DFT results

When an O atom (bonded to 2 In and 1 Zn; 3.42 Å from the defect) at interstitial H (charge -1; as H on metal; nearest metals Zn at 1.7 Å, In at 2.0 Å, In at 2.8 Å, Zn at 3.1 Å and Ga at 3.4 Å) in amorphous 1:1:2 indium-gallium-zinc oxide is calculated with LAK on r2SCAN geometries (remark: such values missed their lab check; a learned potential made the glass; usually not the lowest form at this charge), the ¹⁷O C_Q is -2.05 MHz. When an O atom (of a hydroxyl; neighbours Zn at 2.13 Å (which has 5 O), In at 2.17 Å (6 O), In at 2.27 Å (6 O); H at 0.978 Å; 0.98 Å from the defect) at interstitial H (charge +1; as a hydroxyl; nearest metals Zn at 2.4 Å, In at 2.5 Å, Zn at 2.5 Å, In at 2.9 Å and Zn at 3.1 Å) in amorphous In-Zn oxide (In:Zn = 2:1) is calculated with r2SCAN with a full core hole (remark: such values missed their lab check; a learned potential made the glass), the O K-edge absorption onset shift relative to the same atom without the defect is 1.98 eV and the E_centroid(with defect) − E_centroid(without defect) for the same atom's O K-edge absorption is 0.85 eV.